Simulation summary

- the gas-phase dissociative ionization e⁻ + CF3COOH → CF2C(O)OH + F⁺ + 2 e⁻, parent molecule: trifluoroacetic acid: PBE0-D3(BJ)//ωB97X-D3(BJ) 0 K thermochemical limit for the reaction 22.24 eV
- gaseous ZnEt(NHMe), name: ethyl(methylamido)zinc: ωB97M-V//ωB97X-D3(BJ) (remark: not checked against measurements; the ion is at best metastable) adiabatic electron affinity (AEA) -0.40 eV, negative-ion vertical detachment energy 0.37 eV
- the reaction BOC(CH3)(CHC(CH3)(O))* → acac* + B* on Cu(111), acac: acetylacetonate: rev-vdW-DF2 (remark: not checked against measurements) reaction energy relative to isolated adsorbed species, without coadsorbate interactions 1.75 eV
- Cl substituting for Si at the coincidence interface of B20 CoSi(001) with Ta-terminated WC-type TaN(0001), areal solute density 1/1.54 nm⁻², commensurate 8:21 surface cells, θ = 0°, ε(TaN) = -0.5%, -1.5%: RPBE (remark: not checked against measurements; an idealized interface, with no sites tried inside the TaN; the interface was relaxed in a higher electronic state) impurity segregation energy at the most favourable site with respect to a substitutional lattice site in bulk CoSi (negative = exothermic) -1.99 eV